DFT results

Crystal	Space group	Case	Theory	Remark	Result
MnSnF6	P-1	copper substituting for manganese, 1 in 4	DD-RSH-CAM	-	computed widest gap near the Fermi level 8.499 eV; computed gap between filled and empty levels 8.499 eV; net spin moment of the cell 4 μB; largest spin moment on one atom 4.565 μB
V10Si6C	P-31m	tantalum substituting for vanadium (site 3 of 3), 1 in 20	optB88-vdW	-	density of states within about 0.4 eV of the Fermi level 0.701 states/eV per atom
BaZnSn	P6_3/mmc	-	PBEsol	-	density of states within about 0.4 eV of the Fermi level 0.401 states/eV per atom
(110)-oriented TiMnRhGe surface	F-43m	6.3 Å film	PBEsol	-	largest spin moment on one atom 2.858 μB
Sc5ZrAu4	P4/mmm	-	r2SCAN	-	lattice constant a 3.337 Å; lattice constant c 18.20 Å; density 9.044 g/cm³; mean distance to the nearest neighbour 2.950 Å; shortest distance between two atoms 2.913 Å
La3Ta2N6	I4/mmm	(101) surface, 7.9 Å film	r2SCAN+SOC	-	ionization energy 2.35 eV
(110)-oriented TiPt surface	P4/mmm	17.7 Å film	HSE06	-	computed band gap 0.00 eV
SrTaIr	P4/nmm	-	PBEsol	-	density of states within about 0.2 eV of the Fermi level 0.730 states/eV per atom; shear modulus (Hill average) 32.85 GPa; Young's modulus (Hill average) 84.27 GPa; elastic constant C11 167.1 GPa; elastic constant C12 70.64 GPa; elastic constant C13 43.17 GPa
(010)-oriented Cs2CaClI3 surface	Immm	9.1 Å film	SG4	-	electron affinity 1.62 eV
Pb2Ti3O8	P-1	gallium substituting for lead, 1 in 4	PBEsol	-	substitution energy 0.32 eV
(010)-oriented InAl3P2As2 surface	Cm	6.0 Å film	PBEsol	-	surface energy 0.87 J/m2
(100)-oriented D022-TiNi3 surface	-	3.5 Å film	PBEsol	-	density of states within about 0.2 eV of the Fermi level 1.215 states/eV per atom
(11-20)-oriented Sc2N surface	P6_3mc	9.6 Å film	HISS	-	work function 3.27 eV
ZrNb2N	P4/nmm	(100) surface, 4.9 Å film	PET-MAD-S 1.6 (machine-learned potential)	-	surface energy 2.60 J/m2
Mo3VSeTe7	P3m1	Br substituting for Te (site 6 of 7), 1 in 21	TM	doubtful: it includes the strain energy of another functional's geometry	substitution energy -0.56 eV
ThNI	P4/nmm	atomically thin sheet, 2 layers	MS2	-	electron affinity 3.18 eV
TaRuRhNi	Pmmm	-	r2SCAN	-	lattice constant a 3.669 Å; lattice constant b 3.820 Å; lattice constant c 3.909 Å
La3Zn8GaIn3	P1	far pair	HSE06	doubtful: it includes the strain energy of another functional's geometry	interaction energy of the pair (negative for attraction) -0.013 eV
Pt2Ni5	C2/m	(100) surface, 11.9 Å film	r2SCAN	-	surface energy 2.43 J/m2
Zr6C3O2	C2/m	-	MACE-MPA-0 (machine-learned potential)	-	volume 13.9 Å³/atom
TaAlCo4	F-43m	-	SCAN	-	density of states within about 0.4 eV of the Fermi level 1.207 states/eV per atom
Nb5Sn	Cmmm	(100) surface, 6.9 Å film	r2SCAN	-	surface energy 2.14 J/m2
Ti4Nb4Zn	I4/mmm	neutral antisite zinc on the niobium sublattice, 27-atom cell, from the pure elements	PBEsol	-	formation energy 0.02 eV
SnGe2Si2	C2/m	(100) surface, 10.1 Å film, hydrogen-capped	HSE06	-	electron affinity 3.46 eV
Ga7AlSe6S2	P3m1	neutral selenium vacancy (site 6 of 6), 48-atom cell, from the pure elements	PET-OMAD-S+D3(BJ) (machine-learned potential)	-	formation energy 2.68 eV
BaGaGe	P6_3/mmc	lanthanum substituting for barium (site 2 of 2), 1 in 12	r2SCAN+SOC	doubtful: it includes the strain energy of another functional's geometry	substitution energy -0.39 eV
Cs2SnBrI3	Immm	-	AM05	doubtful: it includes the strain energy of another functional's geometry	formation energy -1.45 eV/atom
ScBiTe3	-	neutral scandium vacancy in a sheet, 35-atom cell	r2SCAN+D3(BJ)-ATM	-	net spin moment of the cell 2.999 μB; largest spin moment on one atom 0.475 μB
Ba3SiO5	I4/mcm	germanium substituting for oxygen (next to 6 Ba), 1 in 20	r2SCAN	-	net spin moment of the cell 2 μB
Mg2Y3In	P4/mmm	-	r2SCAN+D3(BJ)-ATM	-	density of states within about 0.2 eV of the Fermi level 0.880 states/eV per atom
MgB4	Pnma	nitrogen substituting for boron (4-fold site), 1 in 32	SCAN+rVV10	doubtful: it includes the strain energy of another functional's geometry	substitution energy 0.93 eV
Cs3CdH5	I4/mcm	barium substituting for cesium (8-fold site), 1 in 24	SCAN+rVV10	-	computed widest gap near the Fermi level 2.892 eV; computed gap between filled and empty levels 0.000 eV